Computed values

r²SCAN+rVV10 run on pristine TiN(100), reaction MoOF4 → MoOF3* + F*, 1.16 nm² cell finished: Bader charge of the reacting Ti atom at the transition state = 1.86 e, Bader charge of the reacting Mo atom at the transition state = 1.97 e, Bader charge of the reacting F atom at the transition state = -0.75 e
r²SCAN+rVV10 run on a-TiO2 (4.1 OH/nm²), reaction C3H9OSi* + H2O → C3H10OSi + OH* at a full inhibitor layer of (dimethylamino)trimethylsilane (bound by SiMe3(NMe2) + H* → SiC3H9* + C2H7N; 3.4 per nm²), 1.46 nm² cell (remark: one patch of a glass that a learned potential made) finished: Bader charge of the reacting Ti atom at the transition state = 2.32 e, Bader charge of the reacting H atom at the transition state = 0.64 e